DFT results

When HgCd$_{2}$F$_{6}$ (space group C2/m) is calculated with DFT (PBEsol), the energy relative to the Immm order is 0.044 meV/atom.

When PdLi$_{2}$O$_{2}$ (space group C2) is calculated with MACE-MPA-0 (machine-learned potential), the energy relative to the Immm order is 106.9 meV/atom.

When Na3F2Cl (space group C2/c) is calculated with r2SCAN meta-GGA, the energy relative to the Immm order is -1.638 meV/atom.

When InSc$_{2}$N$_{3}$ (space group C2/m) is calculated with SevenNet-0 (machine-learned potential), the energy relative to the Immm order is -2.834 meV/atom.